Task: estimate the r2SCAN ΔSCF on r2SCAN+rVV10 geometries result for a Sn atom (bonded to 4 I) of gaseous tin tetraiodide (SnI4) (free molecule).
Answer: core-level Sn 3d5/2 binding-energy shift (relative to Sn bonded to 4 C in gaseous SnMe4) 2.60 eV, initial-state part of the Sn 3d5/2 shift (relative to Sn bonded to 4 C in gaseous SnMe4) 3.26 eV and final-state (screening) part of the Sn 3d5/2 shift (relative to Sn bonded to 4 C in gaseous SnMe4) -0.66 eV

Task: estimate the PBEsol ΔSCF on r2SCAN+rVV10 geometries result for a Sn atom (in C4H14N3Sn; bonded to 3 N, and to O of the surface) of the adsorbed product of the step O-Sn(NMe2)3* + NH3 → O-Sn(NH2)(NMe2)2* + HNMe2 (earlier: Sn(NMe2)4 binds at O-H and loses NMe2 as HNMe2) on hydroxylated α-cristobalite SiO2(101) (single silanols, 4.9 OH/nm²) (adsorption density 0.61 nm⁻²) (remark: not checked against measurements; the product may have lower forms).
Answer: core-level Sn 3d5/2 binding-energy shift (relative to Sn bonded to 4 N in gaseous Sn(NMe2)4) 1.20 eV

Q: What does PBEsol ΔSCF on r2SCAN+rVV10 geometries give for a Sn atom (bonded to 2 Cl) of gaseous tin dichloride (SnCl2) (isolated molecule)?
A: The core-level Sn 3d5/2 binding-energy shift (relative to Sn bonded to 4 C in gaseous SnMe4) is 2.86 eV.

Task: estimate the r2SCAN ΔSCF on r2SCAN+rVV10 geometries result for a Sn atom (in Cl2Sn; bonded to 2 Cl, and to Si of the surface) of reacted SnCl4 (split into Cl2Sn (on Si) and 2 × Cl (on Si)) on unpassivated silicon (100) in the p(2×2) tilted-dimer structure (adsorption density 0.85 nm⁻²) (remark: not checked against measurements; other products may be lower; less sure, as electrons probably drifted into a level that the hole pulls down).
Answer: core-level Sn 3d5/2 binding-energy shift (relative to Sn bonded to 4 Cl in gaseous SnCl4) -3.19 eV and final-state (screening) part of the Sn 3d5/2 shift (relative to Sn bonded to 4 Cl in gaseous SnCl4) -2.54 eV